DFT results

Task: estimate the transition-state theory on r2SCAN+rVV10 result for HfCl4 adsorbed on a full inhibitor layer of butanethiol (bound by BuSH → C4H9S* + ½ H2; 6.1 per nm²), less one molecule per cell, on bare Cu(111) (1.48 nm² cell, gas at 10 Pa) (remark: not checked against measurements; with estimated vibrations).
Answer: log10 θeq of the intact molecule at 250 °C, neglecting reactions -8.5

Task: estimate the GGA-PBEsol result for L10 TiGa.
Answer: unit cell dimension a 2.778 Å and cell length c 3.916 Å

Task: estimate the r2SCAN+rVV10//rev-vdW-DF2 result for IrF(ads) → Ir(ads) + F(ads) on Si-covered Ir(111) (16.5 Si atoms/nm²) (lateral cell area: 1.03 nm²) (remark: this method puts whole depositions too far uphill; the surface itself rearranges; the layer rearranges into a lower form than its reference; the layer has a lower arrangement that the search missed; the layer is metastable).
Answer: reaction energy at infinite separation of the adsorbed species -1.46 eV

Q: What does r2SCAN-D4//PBE0-D3(BJ) give for the gas-phase reaction Nb(NtBu)(OMe)3 → Nb(NtBu)(OMe)2 + OMe (remark: not checked against measurements)?
A: The DH_298 (bond dissociation enthalpy) is 427.2 kJ/mol.

Q: What does PBEsol on r2SCAN+rVV10 geometries give for the Ruddlesden-Popper phase Sr₄Ti₃O₁₀ ((001) film at 0% biaxial strain, space group Cmce, the ideal Ruddlesden-Popper cell's axes a ≤ b) (remark: not checked against measurements; its symmetry isn't settled)?
A: The avg. O Born effective charge (BEC, aa component) is -3.13 e, the average Born effective charge of O along the b axis is -3.13 e and the average c-axis Born charge of oxygen is -2.92 e.

Task: estimate the PBEsol on r2SCAN geometries result for Zr substituting for Sc at the (111) superlattice intrinsic stacking fault (SISF) in Al₃Sc (No. 221) (displacement vector 1/3[-1-12]) (remark: not checked against measurements).
Answer: segregation energy at the site closest to the fault plane (negative = bound) 0.086 eV and E_seg at the most stable site near the fault, negative for binding 0.016 eV

Task: estimate the harmonic transition-state theory on RPBE//rev-vdW-DF2 result for SiHCl₂(ads) → SiCl₂(ads) + H(ads) on Si-terminated IrSi(011) (axes b < a < c) (remark: a lower path, on which other bonds change too, may exist).
Answer: log10 kf(200 °C) in s⁻¹ 8.7, log10 kf(300 °C) in s⁻¹ 9.5, log10 kf(400 °C) in s⁻¹ 10.1 and log10 of the reverse reaction rate per site in s⁻¹ at unit coverages and 300 °C 6.9

Q: What does r2SCAN-D4//ωB97X-D3(BJ) give for the gas-phase dissociative ionization e⁻ + Si(vinyl) → Si⁺ + C2H3 + 2 e⁻ (remark: not checked against measurements)?
A: The 0 K thermochemical limit for the reaction is 11.66 eV.

Task: estimate the r2SCAN+rVV10 result for an unsupported 8-cation-layer Hf₀.₅Zr₀.₅O₂ (-101) slab cleaved from the monoclinic P21/c phase (ordering: alternating Hf/Zr planes, biaxial strain: -3%, adsorbates: none) (remark: not checked against measurements).
Answer: mean effective coordination number CN_eff for cation plane 1 from the top surface and its counterpart from the bottom surface 5.3, mean effective coordination number CN_eff for cation plane 2 from the top surface and its counterpart from the bottom surface 6.9, mean effective coordination number CN_eff for cation plane 3 from the top surface and its counterpart from the bottom surface 6.7 and mean effective coordination number CN_eff for cation plane 4 from the top surface and its counterpart from the bottom surface 6.8

Task: estimate the PBEsol + Landauer transport result for Al solute at the fcc Rh Σ3 (112)[1-10] STGB (sitting substitutionally on Rh positions, solute excess counted as 1.41 solute atoms per nm²) (remark: the same calculation in r2SCAN missed its lab check on pure metals' clean boundaries; may not be converged).
Answer: impurity-induced excess boundary resistance (resistance × area) 0.061 fΩ m², resistance-area product 0.446 fΩ m², average probability of electron reflection 50.6 % and ballistic Landauer conductance per unit area 1.134 ×10¹⁵ S/m²

Q: What does r2SCAN+rVV10 give for the reaction CHO2* + H2 → HCOOH + H* at a full inhibitor layer of HCOOH (bound by HCOOH + OH* → CHO2* + H2O; 4.5 per nm²) on OH-terminated amorphous Al₂O₃ (7.2 OH nm⁻²) (slab cell with a surface area of 1.11 nm²) (remark: one patch of a glass that a learned potential made; the slab has a lower form)?
A: The final-state (FS) bond length of the new H–Al bond is 1.60 Å.

Q: What does r2SCAN+rVV10 give for layered hexagonal (held flat) GaN with Ca on 8.33% of the cation sites and Zr on 8.33% of the cation sites (stress-free, one quasi-random Ga40Ca4Zr4N48 cell) (remark: not checked against measurements)?
A: The energy relative to the wurtzite phase is 340.0 meV per formula unit.